Calculated properties

bare Ir(111), ordered monolayer of the alkyne C6H10 (R-C≡CH → RCC* + ½ H2, R = butyl), 4.49 molecules per nm², 2 per cell / rev-vdW-DF2 (remark: this kind of calculation missed its lab check; such tilts were far too large) / tail tilt ⟨θ⟩ from the surface normal: 38 °
CH3/Si-terminated NbSi2(10-12) with an Cl precoverage of 9.1 nm⁻², 1.53 nm² cell / rev-vdW-DF2 (remark: the surface itself rearranges; the layer rearranges into a higher form than its reference, and a lower one may exist; the layer has a lower arrangement that the search missed; the search may have missed a lower arrangement of the layer; may include a further rebuilding of the surface) / shortest C–Si bond length between adsorbate and surface: 1.87 angstrom / longest C–H bond in the adsorbed species: 1.10 angstrom
amorphous Ga-Zn oxide (Ga:Zn = 1:2), Zn atom (bonded to 4 O; 3.08 Å from the defect) at interstitial H (charge -1; as H on metal; nearest metals Zn at 1.7 Å, Ga at 1.7 Å, Ga at 2.7 Å, Zn at 2.8 Å and Zn at 3.1 Å) / r2SCAN meta-GGA (remark: such values missed their lab check; a learned potential made the glass; usually not the lowest form at this charge) / zinc-67 quadrupolar coupling C_Q: 25.4 MHz / electric-field-gradient (EFG) asymmetry η: 0.61
bare Ta(110) surface, ordered monolayer of the phosphonic acid C6H7O3P (R-PO(OH)2 → RPO3* + H2, R = phenyl) / r2SCAN+rVV10 on rev-vdW-DF2 geometries (remark: not checked against measurements; a small difference, which magnifies errors) / ΔE_rxn per additional molecule for a coverage change from 3.72 to 4.35 nm⁻² (exothermic if negative): -3.3 eV / ΔE_rxn per additional molecule for a coverage change from 4.35 to 5.21 nm⁻² (exothermic if negative): -3.0 eV
3C-SiC(001)-2×1 with the rest of the surface covered by H, reaction PH2* → PH* + H* (decomposition of an adsorbed fragment; the group's H moves to a surface Si atom that is bonded to its site) at the two atoms of one dimer (Si-PH2 and bare Si), 1.52 nm² cell / HSE06-D3(BJ)//r2SCAN+rVV10 (remark: r2SCAN+rVV10 missed its lab check on barriers; the reference surface relaxed to a lower form) / E_a: 1.06 eV / reverse activation barrier E_a(rev): 1.40 eV
reaction Hf(MeCp)(NH3)* → Hf(MeCp)* + NH3* on Hf/N-terminated HfN(100) / RPBE//rev-vdW-DF2 / activation energy (E_a) relative to the adsorbed reactant state: 0.49 eV
an extra He atom in amorphous Ta2N, mean over cells, without zero-point energy / r2SCAN meta-GGA (remark: not checked against measurements; a cell of the glass isn't fully settled; the settled glass's own saddles weren't calculated, which makes the barrier unsure; one hop may have a higher saddle; for H in metallic glasses such barriers are mostly above the measured ones; a learned potential made the glass) / apparent activation energy of He permeation per atom, gas-phase reference: 4.01 eV
indium mononitride, Ag_In / r2SCAN meta-GGA / net atomic charge of Ag from Bader analysis, defect charge state +2: 0.58 e / net atomic charge of Ag from Bader analysis, defect charge state +1: 0.78 e
an O vacancy in amorphous In-Sn oxide (In:Sn = 1:1) / r2SCAN meta-GGA (remark: a learned potential made the glass; probably too shallow; leaves out levels buried in the valence band; some of its traps are shallow in r2SCAN, and may ionise in a larger cell) / std. dev. over sites of the occupied defect KS level, charge 0: 0.24 eV
N-doped tetragonal (P42/nmc) Hf0.5Zr0.5O2 with N on 3.12% of anion sites and charge-compensating O vacancies on 1.56% of O sites, clamped to the polar phase's (001) plane at 0% biaxial strain, in its own lowest orientation, one quasi-random Hf16Zr16O61N2 cell / r2SCAN+rVV10 / average bond distance of N to its bonded neighbors: 2.161 angstrom
Si(100)-2×1 fully terminated by H–Si–Si–H dimers, reaction Si-H* + BMe3 → Si-BMe2* + CH4 (ligand exchange on a hydrogen-ended surface), 1.18 nm² cell / r2SCAN+rVV10 (remark: its k-points omit Γ, so the gap may be too wide) / E_LUMO of the reacted slab vs. vacuum (any gas-phase product removed): -3.30 eV
reaction in water with H2O and Si(OH)3(Si(GeH3)3) as reactants and Si(OH)4 and SiH(GeH3)3 as products, undissociated molecules at 1 mol/L in pure water, no explicit solvent / ωB97M-V/SMD//B3LYP-D4 (remark: checked against only a few measurements) / free-energy change ΔG from reactants to products at 25 °C: -114.8 kJ/mol / change in electronic energy on reaction: -93.2 kJ/mol
gaseous SeBr, name: selenium monobromide / binary-encounter-Bethe (BEB) theory on Hartree-Fock orbitals with an ωB97M-V threshold (remark: this method missed its lab check) / maximum total EI cross section: 8.09 Å²
zinc-blende GaAs [F-43m], Ir on Ga's site, neutral, 1e20 defects/cm³ / r2SCAN + T-matrix and Boltzmann transport (remark: this method missed its lab check; rough, as its electronic state depends on the k-points; rough, as its distortion may be an artifact of one k-point) / average rate of phonon scattering by defects at 0.5 THz: 1.6 ns⁻¹ / average rate of phonon scattering by defects at 1 THz: 190 ns⁻¹ / average rate of phonon scattering by defects at 1.5 THz: 95 ns⁻¹ / average rate of phonon scattering by defects at 2 THz: 68 ns⁻¹ / average rate of phonon scattering by defects at 3 THz: 51 ns⁻¹ / average rate of phonon scattering by defects at 4 THz: 35 ns⁻¹
HfF4(100), ligand transfer F* + HCOOH → HCOO* + HF, which hands HCOO to a top Hf atom (originally bonded to 6 F), 1.52 nm² cell / ωB97M-V//r2SCAN+rVV10 (remark: r2SCAN+rVV10 missed its lab check on barriers; the product has a lower form) / largest cumulative energy rise from any state to a later one on the reaction and desorption pathway: 1.70 eV
hydroxyl-terminated β-Ga2O3(010), 5.8 terminal OH and 5.8 bridging OH per nm², reaction O-H* + In(acac)3 → O-In(acac)2* + Hacac (first ligand exchange), 1.37 nm² cell / r2SCAN+rVV10 (remark: this method missed its lab check on barriers; the saddle may be that of another motion) / max(E_j − E_i) over all states i and later states j of the reaction path, including the desorbed state: 1.40 eV
reaction NiCp2* → Ni(Cp)* + (Cp)* on Ni/Si-terminated NiSi(111) precovered with 7.8 Ni per nm², 1.54 nm² cell / rev-vdW-DF2 / Ni–C distance in the transition state, breaking bond: 2.31 angstrom / TS imaginary mode frequency with a frozen slab (absolute value): 71 cm^-1 / net Bader charge of the adsorbate at the transition state: -0.51 e / zero-point energy correction to the forward activation energy: -0.01 eV
Si substituting for Hf at the (-111) twin boundary in monoclinic HfO2, charge 0, one solute atom per 1.32 nm² / r2SCAN meta-GGA (remark: not checked against measurements) / Rice-Wang change in work of separation per solute atom, solute at its most stable site on either fracture surface (negative if embrittling): 0.04 eV / change in ideal work of separation per area, solute in its most stable free-surface site on either side: 0.00 J m⁻² / ΔE_seg,surf vs substitutional site in bulk HfO2, most stable site on either fracture surface, negative if bound: -1.43 eV
m-zirconium(IV) oxide, Au_Zr, net spin 1 μB at charge +2 and 0 μB at charge +1, in a metastable form at charge +1 / HISS (remark: the host also self-traps holes; such values missed their lab check) / E_abs for hole photoemission to the valence band from q = +2 (vertical): 2.22 eV
In-Ga-Zn oxide (amorphous, 3:1:1 metal atomic ratio), Zn atom (bonded to 4 O; to 5 O without the defect; 2.53 Å from the defect) at an O vacancy with one H 3.4 Å away (charge -1; as H on metal; the missing O was bonded to 2 In, 1 Ga and 1 Zn; the metals nearest to the vacant site are In at 1.9 Å, In at 1.9 Å, In at 2.5 Å, Zn at 2.5 Å and Ga at 3.3 Å) / LAK on r2SCAN geometries (remark: such values missed their lab check; a learned potential made the glass; metals trap two of the electrons, and in HSE06 such forms are almost never as stable as charge +1) / zinc-67 quadrupolar coupling C_Q: 34.6 MHz
GaMe3 adsorbed on diamond(111), with one H on each top C atom, coverage 1.14 per nm², intact / r2SCAN+rVV10 / distortion energy of the surface on adsorption: 0.00 eV / adsorbate deformation energy: 0.02 eV / interaction energy between the deformed adsorbate and the deformed surface: -0.48 eV / E_c^nl contribution to E_ads: -0.33 eV
alpha-Al2O3 [R-3c], Mg on Al's site next to N on O's site, in its lowest form at each charge / DD-r2SCAN (remark: not checked against measurements) / (0/1-) acceptor level above the valence band: 2.97 eV / d(E_T − E_V)/dp, 0/-1 level: -2 meV/GPa / pressure coefficient of the (0/-1) transition level relative to the conduction band, as depth below the CBM: 52 meV/GPa
H/Ge(111) at a coverage of one H on every top-layer Ge atom, etch step (*Ge)SiH2(OH) → *GeH + SiH(OH)(g) (SiH(OH) leaving), 1.25 nm² cell / r2SCAN+rVV10 (remark: the saddle covers only part of the step) / Ge-H distance at the transition state (a bond that the reaction forms): 1.78 Å / scissile Si–H bond length in the transition structure: 1.73 angstrom / scissile Si–Ge bond length in the transition structure: 2.48 angstrom / lower limit on the imaginary-mode frequency ν_i at the saddle point: 233 cm^-1
tungsten on the hafnium site near the a-HfO2/1L-WS2 interface, 2.8 Å into the amorphous HfO2 from interface 1, at a site bonded to 6 O / HSE06+D3(BJ) (remark: one site in one model) / total spin moment in charge state +2: 0.00 μ_B / shortest bond length of the W atom, to O, charge state +2: 1.763 angstrom / intrinsic atomic orbital (IAO) partial charge of W in charge state +2: 2.01 e
Si-CH3-capped amorphous SiO2 with 4.1 groups per nm², one impact of a neutral 15 eV Ar atom, incident along the normal, on a line that passes 0.98 Å from H 1.2 Å above the top and 1.54 Å from H 1.4 Å above the top, slab at 0 K, depths below the host's highest atom, negative above it / r2SCAN molecular dynamics (remark: the total energy wasn't well conserved; one trajectory, not a mean; a learned potential made the glass) / kinetic energy carried by the projectile 1.3 fs into the trajectory: 15.00 eV / kinetic energy carried by the projectile 8.8 fs into the trajectory: 14.77 eV / kinetic energy carried by the projectile 16.3 fs into the trajectory: 13.54 eV / kinetic energy carried by the projectile 25.3 fs into the trajectory: 10.05 eV / kinetic energy carried by the projectile 31.3 fs into the trajectory: 7.65 eV / kinetic energy carried by the projectile 35.8 fs into the trajectory: 6.05 eV
MnCl2(10-14), reaction Mn* + Cl* + CH3COOH(g) → Mn(CH3COO)* + HCl(g) at a top Mn atom (originally bonded to 5 Cl), 1.58 nm² cell / r2SCAN+rVV10 (remark: not checked against measurements) / reaction energy of the ligand's uptake: 0.03 eV
solid Hf(C9H19O4Si2)2(OSiMe3)2 (C9H19O4Si2 has SMILES C[Si](C)(C)OC(=O)C=C([O-])O[Si](C)(C)C), molecular crystal, space group C2/c, 2 formula units per primitive cell, hypothetical packing copied from the Zr analogue / r2SCAN-D4//rev-vdW-DF2 (remark: the same calculation in rev-vdW-DF2 missed its lab check on differences between like compounds; melting and decomposition are ignored; this method overstates metal-organics' vapor pressures, on average over tenfold) / common logarithm of the equilibrium vapor pressure in Pa at 25 °C: -2.7 / common logarithm of the equilibrium vapor pressure in Pa at 100 °C: 2.3 / common logarithm of the equilibrium vapor pressure in Pa at 150 °C: 4.7 / common logarithm of the equilibrium vapor pressure in Pa at 200 °C: 6.6 / solid–vapour equilibrium temperature at 1 Torr: 369 K
interstitial H in amorphous In-W oxide (In:W = 14:1), 156-atom sample no. 6 / DD-PBE0 + transition-state theory with r2SCAN prefactors (remark: a learned potential made the glass; the activation energy is too high, to judge by measurements on In-Ga-Zn oxides) / diffusion activation energy of the defect (charge state +1, 100–400 °C): 1.43 eV / common logarithm of the pre-exponential diffusion constant D₀ in cm² s⁻¹, charge state +1, 100 to 400 °C: -1.6
H-decorated O vacancy near the Al2O3 interface on the As-terminated In0.5Ga0.5As(001) surface, 2.8 Å into the amorphous Al2O3 from interface 1, the upper As-terminated (001) face of In0.5Ga0.5As against Al2O3 / HSE06 hybrid DFT (remark: one site in one model) / total spin moment in charge state -1: 0.00 μ_B / shortest bond length of the H atom, to Al, charge state -1: 1.657 angstrom / intrinsic atomic orbital (IAO) partial charge of H in charge state -1: -0.25 e
nickel monoaluminide [Pm-3m, #221], Fe substituting for Ni at the (112) antiphase boundary, with a shift of 1/2[11-1] / r2SCAN meta-GGA / μ(Fe) at the nearest site to the fault plane: 2.28 μ_B / magnetic moment of Fe far from the fault: 1.44 μ_B
•Si≡Si_2O centre near the interface of Si(001)/SiO2/La:HfO2, 0.5 Å into the Si from interface 1, the upper (001) face of Si against SiO2, total charge +1, reaction: Si-H → bare Si + H in a nearby bond / HSE06 hybrid DFT (remark: one path at one site in one model; this method missed its lab check) / backward barrier: 0.57 eV
gaseous AsMe2(OSiMe3), name: dimethyl(trimethylsiloxy)arsine / CCSD(T)//ωB97X-D3(BJ) (remark: not checked against measurements) / first vertical ionization energy: 8.73 eV / adiabatic ionization potential: 8.02 eV